Simulation summary

formula & method & remark & barrier height Φ$_{Bn}$ [eV] & barrier height Φ$_{Bp}$ [eV] \\
\hline
silver (100) [Fm$\bar{3}$m] contact to lead titanate (100) [P4mm] & r2SCAN+rVV10 with HSE06 band edges & this method failed a lab check: a barrier's change between two metals on one substrate & 0.43 & 2.42 \\
vanadium nitride (100) [Fm$\bar{3}$m] contact to lanthanum oxide (0001) [P$\bar{3}$m1] & r2SCAN+rVV10 with HSE06 band edges & this method failed a lab check: a barrier's change between two metals on one substrate & 2.11 & 3.16 \\
P-6m2 TaN(10-10) on P63/mmc CuAlO2(10-10) & r2SCAN+rVV10 with HSE06 band edges & this method failed a lab check: a barrier's change between two metals on one substrate & 2.24 & 1.26 \\
Fm-3m YSb(100) on R-3m Sr3P2O8(01-12) & r2SCAN+rVV10 with HSE06 band edges & this method failed a lab check: a barrier's change between two metals on one substrate & 2.72 & 4.82 \\
P-6m2 TaN(10-10) on Immm LiC(101) & r2SCAN+rVV10 with HSE06 band edges & this method failed a lab check: a barrier's change between two metals on one substrate & 3.55 & 1.09 \\
palladium monosilicide in contact with silicon (111), with interfacial B & r2SCAN with HSE06 band edges & this method failed its lab check & 0.96 & 0.16 \\
SnP3 on Si(111) & r2SCAN with HSE06 band edges & this method failed its lab check & 0.02 & 1.10 \\
YRh in contact with AlGaN$_{2}$ (10$\bar{1}$0) & r2SCAN with HSE06 band edges & this method failed its lab check & 1.82 & 2.36 \\